Computed values

Compound; Symmetry; Case; Theory; Remark; Result
orthorhombic LiCuAg3Zn4; Imm2; (010) in-plane biaxial strain of +1.5%; HISS; -; "N(E) within ~0.2 eV of E_F 0.216 states/eV per atom; energy relative to the unstrained structure 3.476 meV/atom; mean in-plane stress σ_∥ (positive = tensile) 2.462 GPa"
tetragonal Pd4MnNi4; I4/mmm; -; r²SCAN; -; "N(E) within ~0.2 eV of E_F 0.717 states/eV per atom; spin polarization ratio near the Fermi energy -63.64 %; highest spin magnetic moment among all atomic sites 3.881 μ_B"
cubic TiMnCoGa; F-43m; (001) in-plane biaxial strain of -0.8%; PBEsol+SOC; -; "N(E) within ~0.2 eV of E_F 1.060 states/eV per atom; highest spin magnetic moment among all atomic sites 0.903 μ_B; largest orbital moment magnitude on any atom 0.044 μ_B"
rhombohedral Ga4NAs2P; R3m; -; AM05; -; N(E) within ~0.2 eV of E_F 0.063 states/eV per atom
TaRhCoHg; I-4m2; -; BLYP; -; "N(E) within ~0.2 eV of E_F 0.455 states/eV per atom; ⟨v_F⟩ 4.674 10⁵ m/s"
TbMnSb2; P4/nmm; +2.4% biaxial strain in the (001) plane, other dimensions held; PBEsol; -; "N(E) within ~0.2 eV of E_F 2.298 states/eV per atom; spin polarization ratio near the Fermi energy -65.23 %; highest spin magnetic moment among all atomic sites 5.787 μ_B; energy relative to the unstrained structure 12.65 meV/atom; mean in-plane stress σ_∥ (positive = tensile) 3.544 GPa"
tetragonal Pr2Fe2O3Se2; I4/mmm; -; r²SCAN; -; "N(E) within ~0.2 eV of E_F 0.396 states/eV per atom; spin polarization ratio near the Fermi energy -18.94 %; highest spin magnetic moment among all atomic sites 3.524 μ_B"
trigonal AgAl5; P-3m1; -; LDA; -; N(E) within ~0.2 eV of E_F 0.399 states/eV per atom
monoclinic Li2LuMnSe4; P2/m; -; AM05; -; "N(E) within ~0.2 eV of E_F 0.246 states/eV per atom; spin polarization ratio near the Fermi energy 99.30 %; highest spin magnetic moment among all atomic sites 3.861 μ_B"
monoclinic antimony monophosphide (SbP); C2/m; at 0.5 GPa; PBEsol; -; "N(E) within ~0.2 eV of E_F 0.235 states/eV per atom; ⟨v_F⟩ 9.494 10⁵ m/s"
Ta8W; I4/mmm; +1.8% shear strain between [100] and [001]; PBEsol; -; "N(E) within ~0.2 eV of E_F 1.190 states/eV per atom; energy relative to the unstrained structure 1.444 meV/atom; tangential stress 1.448 GPa"
orthorhombic La2Au4Zn2AlGa; C222; -; PBEsol+D3; doubtful: the k-mesh, or the interpolation on it, may be too coarse; N(E) within ~0.2 eV of E_F 0.645 states/eV per atom
Co5Ge; P-3m1; -; SCAN+rVV10; -; "N(E) within ~0.2 eV of E_F 0.708 states/eV per atom; spin polarization ratio near the Fermi energy -54.47 %; highest spin magnetic moment among all atomic sites 2.019 μ_B"
HfAu2; I4/mmm; -; PBEsol; -; "N(E) within ~0.2 eV of E_F 0.485 states/eV per atom; ⟨v_F⟩ 3.008 10⁵ m/s"
SrCoCuGa2; P4/mmm; -; r²SCAN; -; N(E) within ~0.2 eV of E_F 0.342 states/eV per atom
tetragonal yttrium platinum borocarbide (YPt2B2C); I4/mmm; uniaxially strained by -1% along [001]; rev-vdW-DF2; -; N(E) within ~0.2 eV of E_F 0.353 states/eV per atom
Ca2RhPt3; R-3m; -; HSE06; -; N(E) within ~0.2 eV of E_F 0.312 states/eV per atom
β-TiIr; Pm-3m; at 8 GPa; r²SCAN; -; N(E) within ~0.2 eV of E_F 1.657 states/eV per atom
monoclinic FeCoPdNi; P2/m; (001) in-plane biaxial strain of -0.5%; WC; -; "N(E) within ~0.2 eV of E_F 0.896 states/eV per atom; ⟨v_F⟩ 3.282 10⁵ m/s; spin polarization ratio near the Fermi energy -67.78 %; highest spin magnetic moment among all atomic sites 2.890 μ_B; energy relative to the unstrained structure 0.828 meV/atom; mean in-plane stress σ_∥ (positive = tensile) -2.450 GPa"
rhombohedral Zr4NbCN4; R3m; (0001) in-plane biaxial strain of +1.2%; PBEsol; doubtful: the k-mesh, or the interpolation on it, may be too coarse; N(E) within ~0.2 eV of E_F 0.322 states/eV per atom
orthorhombic Sc2CoRh3Sn2; Fmmm; uniaxially strained by +1.5% along [100]; HSE06; -; N(E) within ~0.2 eV of E_F 0.381 states/eV per atom
orthorhombic TiMo5NiPt; Pmm2; -; r2SCAN+rVV10; -; N(E) within ~0.2 eV of E_F 1.077 states/eV per atom
BaSrAu2S2Br2; P4mm; -; TM; -; N(E) within ~0.2 eV of E_F 0.424 states/eV per atom
tetragonal Ag2Ir5; I4/mmm; -; mBEEF; -; N(E) within ~0.2 eV of E_F 0.762 states/eV per atom
cubic VRu3; Pm-3m; in the unit cell of VCo3; MS-B86bl; -; "N(E) within ~0.2 eV of E_F 0.787 states/eV per atom; ⟨v_F⟩ 6.196 10⁵ m/s"
trigonal Rh2Al3; P-3m1; -; HSE06; -; N(E) within ~0.2 eV of E_F 0.460 states/eV per atom
CrNi3; Pmmn; -; PBEsol; -; "N(E) within ~0.2 eV of E_F 1.147 states/eV per atom; spin polarization ratio near the Fermi energy 2.49 %; highest spin magnetic moment among all atomic sites 0.145 μ_B"
monoclinic Hf2NbTe6; C2/m; -; rev-vdW-DF2; -; N(E) within ~0.2 eV of E_F 0.532 states/eV per atom
BaPbIrGe2; I4mm; -; r²SCAN; -; N(E) within ~0.2 eV of E_F 0.343 states/eV per atom
orthorhombic YRuIr; Imma; (001) in-plane biaxial strain of -1.2%; r²SCAN; doubtful: the average over energy may be far from the value at the Fermi level itself, and can even change the other way; N(E) within ~0.2 eV of E_F 0.906 states/eV per atom
hexagonal dipalladium silicide (Pd2Si); P63/mmc; at 5 GPa; TPSS; -; N(E) within ~0.2 eV of E_F 0.435 states/eV per atom
rock-salt yttrium monotelluride; -; -; r2SCAN+SOC; -; "N(E) within ~0.2 eV of E_F 0.571 states/eV per atom; ⟨v_F⟩ 7.953 10⁵ m/s"